DFT-PBE run on fcc Ni finished: net moment = 0.63 μB/atom; vs experiment: saturation moment per atom 0.606 μB (extrapolated to 0 K)
DFT-PBEsol run on B2 CoSi, (110) surface plane, 11.7-Å-thick slab finished: net moment = 0.21 μB/atom
DFT-HSE06 run on MnBi2Se2Te2 [R-3m] finished: net moment = 0.71 μB/atom
DFT-r2SCAN run on YMnAs2 [P4/nmm] finished: net moment = 0.96 μB/atom
r2SCAN+D3(BJ) run on alpha-CuV2O6 [P-1], (100) surface, 6.7 Å film (remark: doubtful) finished: net moment = 0.11 μB/atom
MS2 run on MnNiTe2 [P-3m1], (10-10) surface plane, 13.9-Å-thick slab (remark: doubtful) finished: net moment = 0.80 μB/atom
DFT-PBEsol run on RhCo [P-6m2], (11-20) surface plane, 7.9-Å-thick slab finished: net moment = 1.28 μB/atom
DFT-PBEsol run on L21 CrCo2Al, (110) surface plane, 8.0-Å-thick slab (remark: doubtful) finished: net moment = 0.36 μB/atom
DFT-PBE run on MnZnS2, (110) slab, approximately 7 Å thick, {100} in cubic notation, with tin replacing the outermost manganese finished: net moment = 0.38 μB/atom
DFT-r2SCAN run on MgGdGa [P-62m] finished: net moment = 2.36 μB/atom
DFT-PBE run on Fe [Fm-3m] (remark: doubtful) finished: net moment = 0.08 μB/atom; vs experiment: Fe (Im-3m): saturation moment per atom 2.22 μB (bulk)
DFT-r2SCAN run on TiAu2, (001) film, about 13 Å thick (remark: doubtful) finished: net moment = 0.33 μB/atom
DFT-PBE run on MnFe6 [C2/m], (001) surface plane, 16.9-Å-thick slab (remark: doubtful) finished: net moment = 1.12 μB/atom
rev-vdW-DF2 run on O1-CoO2 [P-3m1], atomically thin sheet, 3-layer slab finished: net moment = 0.26 μB/atom
r2SCAN+rVV10 run on GdC2 [I4/mmm] (remark: not the ground state) finished: net moment = 2.33 μB/atom
DFT-PBE run on LiZn2Mn3O8 [R3m] finished: net moment = 0.57 μB/atom